Simulation summary

amorphous form of InGaZnO4, In atom (neighbours O at 2.08, 2.11, 2.12, 2.18 and 2.21 Å; nearest metal Ga at 3.05 Å; 4.46 Å from the defect) at an O vacancy holding one H (charge 0; as H on metal; the missing O was bonded to 1 In, 1 Ga and 1 Zn; nearest metals Ga at 1.9 Å, Zn at 1.9 Å, In at 2.5 Å, Ga at 2.6 Å and In at 2.9 Å) by LAK on r²SCAN geometries (remark: not checked against measurements; a learned potential made the glass; it may ionize in a larger cell; the isotropic part lacks core polarization; this form is never the stable one in HSE06) -> ¹¹⁵In hyperfine tensor average (Axx + Ayy + Azz)/3 92.0 MHz, smallest-magnitude principal value of the ¹¹⁵In hyperfine tensor 89.0 MHz, middle eigenvalue of the In-115 hyperfine matrix (ordered by magnitude) 89.0 MHz, principal value of A(¹¹⁵In) with the largest magnitude 98.0 MHz
a-InGaZnO (In:Ga:Zn = 10:1:1), In atom (neighbours O at 2.06, 2.07, 2.12, 2.16 and 2.17 Å; nearest metal In at 3.14 Å; 4.66 Å from the defect) at an O vacancy holding one H (charge 0; as H on metal; the missing O was bonded to 3 In and 1 Ga; nearest metals Ga at 1.8 Å, In at 2.3 Å, In at 2.5 Å, In at 2.8 Å and In at 3.5 Å) by r²SCAN (remark: not checked against measurements; a learned potential made the glass; it may ionize in a larger cell; this method's Ga and In couplings were 30 to 70% too small in two measured radicals; the isotropic part lacks core polarization; this form is never the stable one in HSE06) -> ¹¹⁵In hyperfine tensor average (Axx + Ayy + Azz)/3 102 MHz, smallest-magnitude principal value of the ¹¹⁵In hyperfine tensor 98.0 MHz, middle eigenvalue of the In-115 hyperfine matrix (ordered by magnitude) 99.0 MHz, principal value of A(¹¹⁵In) with the largest magnitude 110 MHz